DFT results

Task: estimate the r2SCAN result for Au2PdY (space group Pmmn).
Answer: mean interband ε2 from 800 to 2500 nm 25

Q: What does r2SCAN give for MgZnGe (space group P4/nmm)?
A: The mean interband ε2 from 800 to 2500 nm is 9.7.

Q: What does r2SCAN give for MoSb2S (space group C2/m)?
A: The mean interband ε2 from 800 to 2500 nm is 13.

Task: estimate the r2SCAN result for IrRuY2Ge2 (space group Pmc21).
Answer: mean interband ε2 from 800 to 2500 nm 27

Task: estimate the r²SCAN+rVV10 result for GaMgTe3 (space group P21/m).
Answer: mean interband ε2 from 800 to 2500 nm 1.0

Q: What does r²SCAN+rVV10 give for BaAg2SnAs (space group I4mm)?
A: The mean interband ε2 from 800 to 2500 nm is 11.

Q: What does r2SCAN give for CuPt2Ta (space group Pmmn)?
A: The mean interband ε2 from 800 to 2500 nm is 21.

Task: estimate the r2SCAN result for HfCuSiAs (space group P4/nmm).
Answer: mean interband ε2 from 800 to 2500 nm 24

Q: What does r2SCAN give for Ca2ZrPt3Ge4 (space group P-4m2)?
A: The mean interband ε2 from 800 to 2500 nm is 32.

Q: What does r2SCAN give for Al5Ta2Ge5 (space group Cmcm)?
A: The mean interband ε2 from 800 to 2500 nm is 34.

Q: What does r2SCAN give for Ru2MgSc3 (space group P4/mmm)?
A: The mean interband ε2 from 800 to 2500 nm is 27.

Q: What does r2SCAN give for RuMoTi2 (space group P4/mmm)?
A: The mean interband ε2 from 800 to 2500 nm is 32.

Task: estimate the r2SCAN result for Hf4ZnGa11 (space group P4mm).
Answer: mean interband ε2 from 800 to 2500 nm 29

Q: What does r2SCAN give for FeNi6Pd (space group P-6m2)?
A: The mean interband ε2 from 800 to 2500 nm is 38.

Task: estimate the r2SCAN result for AlZr2Si3 (space group Amm2).
Answer: mean interband ε2 from 800 to 2500 nm 27

Task: estimate the r2SCAN result for AlMgBaGe2 (space group I-4m2).
Answer: mean interband ε2 from 800 to 2500 nm 12

Task: estimate the r2SCAN result for AlTi4MgN2 (space group P-6m2).
Answer: mean interband ε2 from 800 to 2500 nm 37

Task: estimate the r2SCAN result for BiSn3Mg4Ba2 (space group P-4m2).
Answer: mean interband ε2 from 800 to 2500 nm 8.2

Q: What does r2SCAN give for Al2CuRu (space group Cmme)?
A: The mean interband ε2 from 800 to 2500 nm is 22.

Task: estimate the r2SCAN result for ZrPtAl (space group P-62m).
Answer: mean interband ε2 from 800 to 2500 nm 33

Task: estimate the r2SCAN result for Ir3Ta2Ti (space group Cmmm).
Answer: mean interband ε2 from 800 to 2500 nm 27

Task: estimate the r²SCAN+rVV10 result for NbZrSe4 (space group C2/m).
Answer: mean interband ε2 from 800 to 2500 nm 8.8

Q: What does r2SCAN give for TiTaSi (space group Fddd)?
A: The mean interband ε2 from 800 to 2500 nm is 31.

Q: What does r2SCAN give for AlAuSc2 (space group P4/mmm)?
A: The mean interband ε2 from 800 to 2500 nm is 29.